DFT results

## P solutes at the coherent Σ3 (112) twin, tilt axis [1-10], in bcc Mo, substitutional solute on the Mo site, 8.22 atoms nm⁻²
r2SCAN results
remark: the solute changed the boundary's structure
shortest P–Mo interatomic distance: 2.51 Å
minimum P-P internuclear distance: 2.73 Å
q_Bader(P solute): -0.82 e
dilation normal to the GB plane relative to the clean GB: -0.36 Å